Simulation summary

C6 Nb1 Ta5 in Cmmm by RPBE => computed Eg 0.00 eV
Hf1 N3 Ti1 Zr1 in P3m1, under uniaxial strain of +2.4% in the [11-20] direction by DFT (PBE) => near-Fermi-level density of states (DOS, window half-width ≈ 0.2 eV) 0.348 states/eV per atom